Task: estimate the DFT-PBEsol result for polar orthorhombic (Pca21) Hf0.5Zr0.5O2 with Mg on 6.25% of the cation sites and compensating vacancies on 3.12% of the O sites (lattice-matched to the polar phase's (001) plane under 0% biaxial strain, own minimum-energy orientation, cation disorder from a single Hf15Zr15Mg2O62 SQS) (remark: not checked against measurements).
Answer: energy relative to the polar Pca21 film 0.0 meV per formula unit